Computed values

formula & space group & case & theory & remark & electron affinity [eV] & experiment \\
\hline
HfSiC2 & R3m & (11-20) surface, 8.2 Å film & r²SCAN & - & 2.89 & - \\
PbCl2-type thorium disulphide & - & (001) slab, 17.1 Å thick film & r2SCAN+D3(BJ) & - & 3.56 & - \\
MnP2SnSeS5 & - & 2D form & LDA & doubtful & 4.72 & - \\
high-pressure rhombohedral KO3Cl & - & (11-20) slab, 8.6 Å thick film & GGA-PBEsol & - & 1.14 & - \\
boron nitride & No. 187 & 2D form, layer number N = 1 & vdW-DF-cx & - & 1.81 & BN (cubic, F-43m): electron affinity = -0.3 eV \\
HfBa2O4 & No. 139 & (001) slab, 6.8 Å thick film & HSE06@PBE & - & 0.94 & - \\
CdPbSSe & No. 160 & (11-20) slab, 8.2 Å thick film & vdW-DF-cx & - & 3.54 & - \\
germanium(II) telluride & - & film, in (100) orientation,, around 12 Å in thickness & rev-vdW-DF2 & - & 3.82 & - \\
Sn2SSe3 & No. 11 & 2D form, layer count 2 & PBE+D3(BJ) & - & 5.27 & - \\
B2 muriate of potash & No. 221 & (110) slab, 10.6 Å thick film & r2SCAN+D4 & - & 0.75 & KCl (Fm-3m): electron affinity = 0.38 eV (single crystal, additively coloured crystal with K colloids, 300-450 C, assuming metal work function 2.2 eV, electronic conductivity temperature dependence) \\
beta-gallium mononitride & - & (110) slab, 4.8 Å thick film & GGA-PBEsol & - & 4.33 & GaN (P63mc): electron affinity = 4.1 eV \\
CdSnCl4 & C2/m & sheet, 2 layers & LDA & - & 4.24 & - \\
KLaTiO4 & P4/nmm & (100) surface, 7.6 Å film & r2SCAN+rVV10 & - & 1.41 & - \\
diarsenic tritelluride & No. 12 & 2D form, layer number N = 1 & LDA & - & 4.25 & - \\
Cs2FI & P4/mbm & (100) surface, 17.4 Å film & WC & - & 0.70 & - \\
AlGaAs2 & No. 31 & (100) slab, 12.2 Å thick film & HSE06@PBE & - & 3.89 & - \\